(3 1 -1) Mg2NiTa2O8 surface [C2/c] by r2SCAN → surface energy 1.28 J m-2
(01-15) Mn2Fe5Al surface [R-3m] by r2SCAN → surface energy 2.09 J m-2
(1 1 1) Ti3Sn surface [Pm-3m] by r²SCAN+rVV10 → surface energy 1.66 J m-2
(0 0 1) LaCu2In2 surface [P4/nmm] by r²SCAN+rVV10 → surface energy 1.35 J m-2
(0 1 0) Rb2Zn3SiP4 surface [C222] by r²SCAN+rVV10 → surface energy 0.43 J m-2
(1 2 0) Sr3ZnAl4 surface [Pmmn] by r2SCAN → surface energy 0.80 J m-2
(1 0 1) NdRhGe3 surface [I4mm] by r2SCAN → surface energy 1.14 J m-2
(0001) Sc2InC MAX phase surface by r²SCAN+rVV10 → surface energy 1.51 J m-2
wurtzite CdS [P63mc], (11-20) surface by r2SCAN → surface energy 0.43 J m-2
Hf4AlSi [I422], (310) surface by r²SCAN+rVV10 → surface energy 2.52 J m-2
(1 0 0) MgB4 surface [Pnma] by r2SCAN → surface energy 1.90 J m-2
(1 0 0) L12-ordered Mn3Ir surface by r2SCAN → surface energy 2.23 J m-2
FeGe [C2/m], (31-2) surface by r2SCAN → surface energy 1.32 J m-2
CsCl-type CsAu [Pm-3m], (321) surface by r2SCAN → surface energy 0.19 J m-2
Pt8Si2B [C2/m], (110) surface by r2SCAN → surface energy 1.77 J m-2
(0 0 1) Hf2Ga surface [I4/mcm] by r2SCAN → surface energy 2.07 J m-2